r2SCAN gives CaYO4 (Cm) (remark: doubtful: the average over energy may be far from the value at the Fermi level itself, and can even change the other way) a density of states within about 0.4 eV of the Fermi level of 0.887 states/eV per atom. LDA predicts that N-site O (site 4 of 4) in ordered Ta1.75Nb0.25N (P3m1) (on 1 of 16 sublattice sites) has a density of states within about 0.4 eV of the Fermi level of 0.435 states/eV per atom. HSE03 predicts that a neutral Ti-on-In antisite in Ti3In (Pm-3n) (32-atom cell) has a density of states within about 0.4 eV of the Fermi level of 0.997 states/eV per atom. HSE06 gives Bi-site Pb in Pd5BiSe (P4/mmm) (on 1 of 4 sublattice sites) (remark: doubtful: the average over energy may be far from the value at the Fermi level itself, and can even change the other way) a density of states within about 0.4 eV of the Fermi level of 0.448 states/eV per atom. PBEsol gives Zr substituting for Ca in CaFeCoC2 (I-4m2) (1 in 5) a density of states within about 0.4 eV of the Fermi level of 0.425 states/eV per atom. HSE06 predicts that neutral interstitial Sb in Co2Sb3 (R-3c) (30-atom simulation cell) (remark: doubtful: the average over energy may be far from the value at the Fermi level itself, and can even change the other way) has a density of states within about 0.4 eV of the Fermi level of 0.410 states/eV per atom. PBEsol gives Se-site S (site 1 of 2) in Pd3NiSe6 (R3) (on 1 of 24 sublattice sites) (remark: doubtful) a density of states within about 0.4 eV of the Fermi level of 0.495 states/eV per atom. PBEsol predicts that Y-site Mo (site 2 of 2) in YSi3 (I4/mmm) (Mo doping level: 25%) has a density of states within about 0.4 eV of the Fermi level of 0.434 states/eV per atom. HSE06 predicts that P-site Si in BaGaP2O8 (C2/m) (on 1 of 6 sublattice sites) has a density of states within about 0.4 eV of the Fermi level of 0.439 states/eV per atom. LDA gives MnSi2 (I4/mmm) a density of states within about 0.4 eV of the Fermi level of 0.420 states/eV per atom, a spin polarisation near the Fermi level of 42.48 %, a largest spin moment on one atom of 0.900 μB, a magnetocrystalline anisotropy (positive for an easy axis) of 0.008 meV/atom, a magnetocrystalline anisotropy per volume (positive for an easy axis) of 0.120 MJ/m³ and an orbital moment of the most magnetic element of -0.005 μB. PBEsol predicts that In-site Si in La3InGe (Fmmm) (on 1 of 6 sublattice sites) has a density of states within about 0.4 eV of the Fermi level of 0.873 states/eV per atom. r2SCAN+rVV10 gives Ni-site Fe in Pd6NiCu (P4/mmm) (on 1 of 4 sublattice sites) a density of states within about 0.4 eV of the Fermi level of 0.999 states/eV per atom, a spin polarisation near the Fermi level of -35.43 %, a net spin moment of the cell of 12.75 μB and a largest spin moment on one atom of 3.589 μB. PBEsol predicts that Zr substituting for W in C14 Be2W (P63/mmc) (1 in 12) has a density of states within about 0.4 eV of the Fermi level of 0.302 states/eV per atom. r2SCAN predicts that a neutral Ti-on-Hf antisite (next to 2 C and 4 N) in TiHfCN (Pmm2) (32-atom cell) has a density of states within about 0.4 eV of the Fermi level of 0.287 states/eV per atom. MS-PBEl gives Eu2PBr (R-3m) a density of states within about 0.4 eV of the Fermi level of 2.995 states/eV per atom, a spin polarisation near the Fermi level of 98.55 % and a largest spin moment on one atom of 6.602 μB. r2SCAN+SOC predicts that Cu substituting for Pt in NbRuPt2 (P4/mmm) (12.5% Cu) has a density of states within about 0.4 eV of the Fermi level of 0.497 states/eV per atom. r2SCAN gives CaMn3V4O12 (Im-3) a density of states within about 0.4 eV of the Fermi level of 0.342 states/eV per atom, a spin polarisation near the Fermi level of 99.96 % and a largest spin moment on one atom of 3.739 μB. r2SCAN predicts that a neutral Rh vacancy in TiRh2Al8 (Immm) (33-atom cell) has a density of states within about 0.4 eV of the Fermi level of 0.332 states/eV per atom. r2SCAN gives RuCoAg2 (P-3m1) a density of states within about 0.4 eV of the Fermi level of 0.703 states/eV per atom, a spin polarisation near the Fermi level of -42.23 % and a largest spin moment on one atom of 1.989 μB. r2SCAN gives a neutral La vacancy in La2Ni3P4 (P-4m2) (36-atom cell) a density of states within about 0.4 eV of the Fermi level of 0.474 states/eV per atom. PBEsol gives W-site Fe (next to 2 Ge and 8 Si) in ordered W0.5Mo0.5Ge0.5Si1.5 (P4/mmm) (on 1 of 8 sublattice sites) a density of states within about 0.4 eV of the Fermi level of 0.180 states/eV per atom, a spin polarisation near the Fermi level of 5.08 %, a net spin moment of the cell of 1.373 μB and a largest spin moment on one atom of 1.327 μB. r2SCAN gives FeIrGa (P-62m) a density of states within about 0.4 eV of the Fermi level of 0.432 states/eV per atom, a spin polarisation near the Fermi level of -25.90 % and a largest spin moment on one atom of 3.232 μB. r2SCAN gives a neutral W vacancy in TaW2 (I4/mmm) (27-atom simulation cell) a density of states within about 0.4 eV of the Fermi level of 0.484 states/eV per atom. PBEsol gives Ta3W5 (R32) a density of states within about 0.4 eV of the Fermi level of 0.753 states/eV per atom and an energy of mixing from W and Ta in the Pm-3n structure of -41.23 meV/atom.